Formula & Case & Method & Remark & Result \\
\hline
a-In–Ga–Zn–O with cation ratio In:Ga:Zn = 4:2:3 & O atom (bonded to 1 In, 1 Ga and 1 Zn; 2.50 Å from the defect) at an O vacancy with one H 2.2 Å away (charge -1; as H on metal; the missing O was bonded to 2 In and 2 Ga; the metals nearest to the vacant site are In at 1.5 Å, Zn at 1.7 Å, In at 2.3 Å, Ga at 2.8 Å and Ga at 3.7 Å) & LAK on r2SCAN geometries & such values missed their lab check; a learned potential made the glass; metals trap two of the electrons, and in HSE06 such forms are almost never as stable as charge +1 & quadrupole coupling C_Q of ¹⁷O 5.73 MHz \\
amorphous Ga-Zn oxide (Ga:Zn = 1:1) & O atom (of a hydroxyl; neighbours Zn at 1.92 Å (which has 3 O), Zn at 1.96 Å (4 O), Zn at 2.38 Å (6 O); H at 0.977 Å; 0.98 Å from the defect) at interstitial H (charge -1; as a hydroxyl; nearest metals Zn at 2.4 Å, Zn at 2.5 Å, Ga at 2.6 Å, Ga at 2.7 Å and Zn at 2.7 Å) & r2SCAN & such values missed their lab check; a learned potential made the glass; metals trap two of the electrons; includes a lasting rearrangement of the glass & quadrupole coupling C_Q of ¹⁷O -5.07 MHz; field-gradient asymmetry η 0.43 \\
a-In–Ga–Zn–O with cation ratio In:Ga:Zn = 1:4:1 & O atom (bonded to 2 Ga and 1 Zn; 3.65 Å from the defect) at interstitial H (charge -1; as a hydroxyl; nearest metals Zn at 2.7 Å, In at 2.7 Å, In at 3.1 Å, Zn at 3.2 Å and Ga at 3.3 Å) & LAK on r2SCAN geometries & such values missed their lab check; a learned potential made the glass; metals trap two of the electrons, and in HSE06 such forms are almost never as stable as charge +1 & quadrupole coupling C_Q of ¹⁷O 4.49 MHz \\
amorphous In-Ga-Zn oxide (In:Ga:Zn = 5:1:3) & O atom (bonded to 1 In, 1 Ga and 2 Zn; 2.79 Å from the defect) at interstitial H (charge -1; as a hydroxyl; nearest metals Zn at 2.3 Å, In at 2.6 Å, Ga at 2.8 Å, In at 2.9 Å and Zn at 3.0 Å) & r2SCAN & such values missed their lab check; a learned potential made the glass; it may ionize in a larger cell; metals trap two of the electrons, and in HSE06 such forms are almost never as stable as charge +1 & quadrupole coupling C_Q of ¹⁷O -2.57 MHz; field-gradient asymmetry η 0.88 \\
amorphous InGaO_x (In/Ga = 1/5) & O atom (bonded to 3 Ga; 2.69 Å from the defect) at an O vacancy holding one H (charge +1; as H on metal; the missing O was bonded to 3 Ga; nearest metals Ga at 1.8 Å, Ga at 2.0 Å, Ga at 2.1 Å, Ga at 3.1 Å and Ga at 3.6 Å) & HSE06 on r2SCAN geometries & such values missed their lab check; a learned potential made the glass; the sign means little, as η is near 1 & quadrupole coupling C_Q of ¹⁷O 4.35 MHz \\
amorphous In-Zn oxide (In:Zn = 1:2) & O atom (bonded to 2 In and 2 Zn; 2.88 Å from the defect) at an O vacancy (charge 0; the missing O was bonded to 3 In and 2 Zn; nearest metals Zn at 1.6 Å, In at 1.9 Å, In at 2.4 Å, Zn at 2.4 Å and In at 2.7 Å) & LAK on r2SCAN geometries & such values missed their lab check; a learned potential made the glass; includes a lasting rearrangement of the glass & quadrupole coupling C_Q of ¹⁷O 3.29 MHz \\
a-In–Ga–Zn–O with cation ratio In:Ga:Zn = 3:1:1 & O atom (bonded to 2 In, 1 Ga and 1 Zn at 1.86 to 2.17 Å), quenched, defect-free, sample ID 8 & r2SCAN & such values missed their lab check; a learned potential made the glass & quadrupole coupling C_Q of ¹⁷O 4.20 MHz; field-gradient asymmetry η 0.49 \\
amorphous InGaO_x (In/Ga = 2/1) & O atom (bonded to 3 In; to 4 In without the defect; 2.52 Å from the defect) at interstitial H (charge -1; as H on metal; nearest metals In at 1.8 Å, In at 1.9 Å, In at 2.9 Å, In at 3.0 Å and Ga at 3.7 Å) & r2SCAN & such values missed their lab check; a learned potential made the glass; usually not the lowest form at this charge & quadrupole coupling C_Q of ¹⁷O 2.97 MHz; field-gradient asymmetry η 0.43 \\
amorphous GaZnO_x (Ga/Zn = 2/1) & O atom (bonded to 1 Ga and 3 Zn; 2.68 Å from the defect) at an O vacancy holding one H (charge -1; as H on metal; the missing O was bonded to 2 Ga and 2 Zn; nearest metals Ga at 1.8 Å, Zn at 2.1 Å, Zn at 2.1 Å, Ga at 2.4 Å and Ga at 3.3 Å) & r2SCAN & such values missed their lab check; a learned potential made the glass; metals trap two of the electrons; includes a lasting rearrangement of the glass & quadrupole coupling C_Q of ¹⁷O 3.90 MHz; field-gradient asymmetry η 0.57 \\
amorphous Ga-Zn oxide (Ga:Zn = 1:2) & O atom (bonded to 1 Ga and 2 Zn; 3.75 Å from the defect) at an O vacancy (charge +2; the missing O was bonded to 4 Zn; nearest metals Zn at 2.4 Å, Zn at 2.5 Å, Zn at 2.7 Å, Zn at 2.8 Å and Zn at 3.2 Å) & r2SCAN & such values missed their lab check; a learned potential made the glass & quadrupole coupling C_Q of ¹⁷O 5.24 MHz; field-gradient asymmetry η 0.33 \\
a-In–Ga–Zn–O with cation ratio In:Ga:Zn = 2:3:1 & O atom (bonded to 1 In, 1 Ga and 1 Zn; 2.77 Å from the defect) at an O vacancy holding one H (charge +1; as H on metal; the missing O was bonded to 1 In, 1 Ga and 1 Zn; nearest metals In at 1.7 Å, Zn at 2.1 Å, Ga at 2.4 Å, In at 3.2 Å and In at 3.4 Å) & r2SCAN & such values missed their lab check; a learned potential made the glass; includes a lasting rearrangement of the glass & quadrupole coupling C_Q of ¹⁷O 3.87 MHz; field-gradient asymmetry η 0.51 \\
amorphous InGaO_x (In/Ga = 1/2) & O atom (bonded to 1 In and 2 Ga; 3.88 Å from the defect) at interstitial H (charge +1; as a hydroxyl; nearest metals Ga at 2.4 Å, In at 2.8 Å, Ga at 2.8 Å, In at 3.0 Å and Ga at 3.1 Å) & HSE06 on r2SCAN geometries & such values missed their lab check; a learned potential made the glass & quadrupole coupling C_Q of ¹⁷O 6.27 MHz \\
a-In–Ga–Zn–O with cation ratio In:Ga:Zn = 3:1:2 & O atom (bonded to 1 In, 2 Ga and 1 Zn; 3.99 Å from the defect) at interstitial H (charge +1; as a hydroxyl; nearest metals In at 2.4 Å, In at 2.4 Å, Ga at 2.4 Å, Zn at 2.6 Å and Zn at 3.2 Å) & LAK on r2SCAN geometries & such values missed their lab check; a learned potential made the glass & quadrupole coupling C_Q of ¹⁷O -2.60 MHz \\
amorphous InZnO_x (In/Zn = 1/1) & O atom (bonded to 2 In and 2 Zn at 2.00 to 2.21 Å), quenched, defect-free, sample ID 5 & HSE06 on r2SCAN geometries & such values missed their lab check; a learned potential made the glass & quadrupole coupling C_Q of ¹⁷O 1.38 MHz \\
Ga2O3 with an amorphous structure & O atom (bonded to 3 Ga; 3.26 Å from the defect) at an O vacancy with one H 2.6 Å away (charge -1; as H on metal; the missing O was bonded to 4 Ga; the metals nearest to the vacant site are Ga at 1.5 Å, Ga at 1.8 Å, Ga at 2.3 Å, Ga at 2.3 Å and Ga at 3.3 Å) & r2SCAN & such values missed their lab check; a learned potential made the glass; metals trap two of the electrons & quadrupole coupling C_Q of ¹⁷O 5.53 MHz; field-gradient asymmetry η 0.60 \\
a-In–Ga–Zn–O with cation ratio In:Ga:Zn = 3:2:1 & O atom (bonded to 1 In and 2 Ga at 1.83 to 2.17 Å), quenched, defect-free, sample ID 8 & r2SCAN & such values missed their lab check; a learned potential made the glass & quadrupole coupling C_Q of ¹⁷O 4.89 MHz; field-gradient asymmetry η 0.84 \\